Computed values

Crystal; Space group; Theory; Remark; Result
Cu2HgSiTe4; I-4; r2SCAN+rVV10; with most of the surface rearranged; "area-averaged γ of the equilibrium crystal shape (ECS) 0.47 J/m²; Wulff shape flatness 1; elongation of the crystal's equilibrium form 1.07; formation energy ΔE_f for a 5 nm crystallite -0.004 eV per atom"
Cu3Au-type Ni3In; -; PBEsol; -; "area-averaged γ of the equilibrium crystal shape (ECS) 1.671 J/m²; largest {hkl} Wulff area fraction 66 %; Wulff shape flatness 1; elongation of the crystal's equilibrium form 1; Wulff shape sphericity Ψ 0.93; formation energy ΔE_f for a 5 nm crystallite 0.102 eV per atom"
MgTaPt6; Fm-3m; r²SCAN; -; "area-averaged γ of the equilibrium crystal shape (ECS) 2.07 J/m²; Wulff shape flatness 1; elongation of the crystal's equilibrium form 1; Wulff shape sphericity Ψ 0.93; formation energy ΔE_f for a 5 nm crystallite -0.497 eV per atom"
Sc3Zn; Pm-3m; r²SCAN; with most of the surface rearranged; "area-averaged γ of the equilibrium crystal shape (ECS) 1.164 J/m²; Wulff shape flatness 1; elongation of the crystal's equilibrium form 1; Wulff shape sphericity Ψ 0.96; formation energy ΔE_f for a 5 nm crystallite 0.094 eV per atom"
V3C; P6322; r²SCAN; -; "area-averaged γ of the equilibrium crystal shape (ECS) 2.88 J/m²; largest {hkl} Wulff area fraction 36 %; Wulff shape flatness 1; elongation of the crystal's equilibrium form 1.04; Wulff shape sphericity Ψ 0.97; formation energy ΔE_f for a 5 nm crystallite -0.059 eV per atom"
Na2NbI6; P321; r2SCAN+rVV10; with most of the surface rearranged; "area-averaged γ of the equilibrium crystal shape (ECS) 0.20 J/m²; Wulff shape flatness 1.31; elongation of the crystal's equilibrium form 1; Wulff shape sphericity Ψ 0.95; formation energy ΔE_f for a 5 nm crystallite -0.856 eV per atom"
CrB-type NdGa; -; PBEsol; -; "area-averaged γ of the equilibrium crystal shape (ECS) 0.94 J/m²; largest {hkl} Wulff area fraction 44 %; Wulff shape flatness 1.32; elongation of the crystal's equilibrium form 1.06; Wulff shape sphericity Ψ 0.89; formation energy ΔE_f for a 5 nm crystallite -0.399 eV per atom"
Th2Cu; I4/mcm; PBEsol; -; "area-averaged γ of the equilibrium crystal shape (ECS) 1.367 J/m²; Wulff shape flatness 1; elongation of the crystal's equilibrium form 1; Wulff shape sphericity Ψ 0.96; formation energy ΔE_f for a 5 nm crystallite 0.182 eV per atom"
cryolite-type trisodium hexafluorochromate; -; r²SCAN; -; "area-averaged γ of the equilibrium crystal shape (ECS) 0.56 J/m²; largest {hkl} Wulff area fraction 23 %; Wulff shape flatness 1.02; elongation of the crystal's equilibrium form 1.002; Wulff shape sphericity Ψ 0.94; formation energy ΔE_f for a 5 nm crystallite -3.047 eV per atom"
Nb4VSi3; I4/mcm; r²SCAN; -; "area-averaged γ of the equilibrium crystal shape (ECS) 2.56 J/m²; largest {hkl} Wulff area fraction 46 %; Wulff shape flatness 1.01; elongation of the crystal's equilibrium form 1; Wulff shape sphericity Ψ 0.97; formation energy ΔE_f for a 5 nm crystallite -0.431 eV per atom"
SrZrSiO5; C2/c; r2SCAN+rVV10; -; "area-averaged γ of the equilibrium crystal shape (ECS) 1.26 J/m²; largest {hkl} Wulff area fraction 31 %; Wulff shape flatness 1.72; elongation of the crystal's equilibrium form 1.01; Wulff shape sphericity Ψ 0.89; formation energy ΔE_f for a 5 nm crystallite -3.335 eV per atom"
ZnGa2GeN4; Pmn21; r²SCAN; -; "area-averaged γ of the equilibrium crystal shape (ECS) 1.99 J/m²; largest {hkl} Wulff area fraction 38 %; Wulff shape flatness 1.036; formation energy ΔE_f for a 5 nm crystallite -0.310 eV per atom"